DFT results

The initial uptake of tricarbonyl(trimethylenemethane)ruthenium after the inhibitor butanal (100 Pa; a layer with a one-molecule gap in each cell wherever it stays) on bare Ru(0001) versus amorphous HfO2 with 6.7 OH per nm² (precursor at 10 Pa) was studied in transition-state theory on rev-vdW-DF2//r2SCAN+rVV10 (no better than guessing on published processes) (remark: this method missed its lab check on sticking probabilities; first steps on ideal surfaces, not a film's selectivity; one patch of a glass that a learned potential made; the limits are for a further step that takes 1 s or no time; this approach missed its lab check on selectivity; uptake on HfO2 is rough; uptake on Ru(0001) is rough), where its log10 uptake-rate ratio, Ru(0001) over HfO₂, at 150 °C (lower bound) equals 8.5, its log10 uptake-rate ratio, Ru(0001) over HfO₂, at 250 °C (lower bound) equals 7.3, its log10 uptake-rate ratio, Ru(0001) over HfO₂, at 350 °C (lower bound) equals 6.4, its maximum log10 ratio of uptake rates, Ru(0001) over HfO₂, at 150 °C (upper bound) equals 11.0, its maximum log10 ratio of uptake rates, Ru(0001) over HfO₂, at 250 °C (upper bound) equals 9.7 and its maximum log10 ratio of uptake rates, Ru(0001) over HfO₂, at 350 °C (upper bound) equals 8.2.